Within DFT (LDA), In₄SeS₃ [R3m] (remark: doubtful: it includes the strain energy of another functional's geometry) is found to have a formation energy referenced to the R3m phases of InSe and InS of 4.892 meV per atom.
In4Se3S [R3m] was studied in PBE0 (remark: doubtful: it includes the strain energy of another functional's geometry), where its formation energy referenced to the R3m phases of InSe and InS equals 5.563 meV per atom.